Calculated properties

With r2SCAN with HSE06 band edges, we obtain for a Ga vacancy defect in Ca2BiGaO6 (P2_1/c) (Δμ from equilibrium with the host's decomposition products) (remark: further charges may be stable) a formation energy with Fermi level at valence band top (charge +2) of 1.87 eV, a formation energy with Fermi level at valence band top (charge +1) of 2.86 eV, a formation energy with Fermi level at valence band top (charge 0) of 4.65 eV, a formation energy with Fermi level at valence band top (charge -1) of 6.54 eV and a formation energy with Fermi level at valence band top (charge -3) of 9.71 eV.
Calculations on the (103) surface of ThCr2Si2-type SrPd2Sb2 (I4/mmm) (ending in Pd over Sb) with r²SCAN yield an outer atoms move out from slab middle (Pd) of -0.62 Å.
Calculations on Ba migration by the vacancy mechanism in BaF2 (fluorite-type, charge -2) with HSE06 (remark: not checked against measurements) yield a migration barrier (one hop, over the shortest distance, 4.38 Å) of 2.02 eV.
With r²SCAN, we obtain for the TlFe2Se2 (110) surface (Cmcm) (Se-terminated, with Tl beneath) a surface energy of 0.6 J/m2.
With r²SCAN, we obtain for the rock-salt ScN (100) surface (Fm-3m) (ScN-terminated, with ScN beneath) a calculated gap at face of 0.33 eV.
Calculations on TiCuBi (Pmma) with r2SCAN+rVV10 yield a calculated layer band gap of 0.00 eV.
Calculations on Cr2NbSe6 (C2/m) with r2SCAN+rVV10 yield a layer net moment of 5.39 μB per formula unit, a layer thickness between outermost nuclei of 3.23 Å, a layer spacing in the crystal of 6.17 Å and a shortest contact between layers of 3.62 Å.
Calculations on Ce on La's site in LaTmO3 (Pnma) (in the growth that favours it most) with r2SCAN with HSE06 band edges yield a formation energy with Fermi level in mid gap of 0.17 eV.
Calculations on a S vacancy defect in NaCuZrS3 (Cmcm) (8f position, fractional coordinates 0, 0.37, 0.56, synthesis conditions most favouring the defect) with r2SCAN with HSE06 band edges yield a formation energy with Fermi level at valence band top (charge +2) of 0.15 eV and a formation energy with Fermi level at valence band top (charge 0) of 2.42 eV.
Calculations on a Li-for-Cd substitution in stannite-type Cu2CdSnS4 with HSE06 yield a transition level above valence band (0/-1) of 0.06 eV and a transition level below conduction band (0/-1) of 1.12 eV.
Calculations on a complex of H in an interstitial position and a Sr-for-Hf substitution in HfZrO4 (Pc) (ordered alloy) with r²SCAN yield a transition level above valence band (-1/-3) of 3.22 eV.
With r2SCAN+rVV10 with HSE06 band edges, we obtain for F on Se's site in MoSeS (P-3m1) a unpaired electrons (charge +1) of 0.00, a unpaired electrons (charge 0) of 1 and a unpaired electrons (charge -1) of 0.00.